Simulation summary

When LaYO3 (space group P3m1) is calculated with PBEsol, the E_f is -3.56 eV atom⁻¹.